Formula & System & Method & Remark & Result \\
\hline
an extra Co atom in silicon-rich hydrogenated amorphous silicon nitride (SiN:H) with 13% H & charge +1, mean over cells' lowest sites & r2SCAN & the glass is a bond-switching model & net magnetic moment (spin) 1 μ_B \\
H_i in the interfacial region of Si$_3$N$_4$ on Si(001) & distance to interface 2 = 1.5 Å, in a-Si$_3$N$_4$, CN(N) = 1 at q = +1, CN(Si) = 1 at q = -1 & HSE06 & one site in one model; the H stays a proton, with its electrons on the stack's own atoms & M$_{tot}$ (spin) for charge state 0 1 μ_B; shortest interatomic distance from the H atom to a bonded neighbour, N, charge state 0 1.012 Å; q$_{IAO}$(H), charge state 0 0.32 e; maximum Hirshfeld spin moment on a single atom (Si), charge state 0 0.52 μ_B \\
Al vacancy in the interfacial region of pseudomorphic Al$_{0.5}$Ga$_{0.5}$N on GaN(0001) & 4.1 Å from interface 1 toward the Al$_{0.5}$Ga$_{0.5}$N interior, Ga-face ((0001)) GaN abutting Al$_{0.5}$Ga$_{0.5}$N, 4 N neighbour shell & HSE06 & one site in one model & M$_{tot}$ (spin) for charge state -3 0.00 μ_B; d$_{min}$(N–N) across the vacancy, q = -3 3.55 Å \\
near-interface V_O, amorphous SiO$_2$ on 1L MoS$_2$ & within a-SiO$_2$, 6.5 Å beyond interface 2, first shell of 2 Si & HSE06+D3(BJ) & one site in one model & M$_{tot}$ (spin) for charge state +2 0.00 μ_B; d$_{min}$(Si–Si) across the vacancy, q = +2 3.39 Å \\
N vacancy with added H and F near the interface of Al2O3 on GaN(0001) & in the GaN, 1.5 Å away from interface 1 with Al$_2$O$_3$, gallium face (0001) & HSE06 & one site in one model; its depth differs with its charge & M$_{tot}$ (spin) for charge state +3 0.00 μ_B \\
V_N near the Si$_3$N$_4$/GaN(1-100) interface & 6.3 Å into the GaN from interface 2, site bonded to 4 Ga & HSE06 & one site in one model & M$_{tot}$ (spin) for charge state +1 0.00 μ_B; d$_{min}$(Ga–Ga) across the vacancy, q = +1 3.20 Å \\
O vacancy with added 2 H near the interface of SiO2 on Si(001) (model 2) & d$_{int}$ = 5.2 Å (in a-SiO$_2$, from interface #1) & HSE06 & one site in one model & M$_{tot}$ (spin) for charge state 0 0.00 μ_B \\
phosphorus replacing a dangling-bond silicon atom back-bonded to three silicon atoms close to the Si(001)–Si$_2$N$_2$O interface & 1.0 Å from interface 2 on the Si side & HSE06 & one site in one model & M$_{tot}$ (spin) for charge state 0 0.00 μ_B; shortest interatomic distance from the P atom to a bonded neighbour, Si, charge state 0 2.324 Å; q$_{IAO}$(P), charge state 0 -0.26 e \\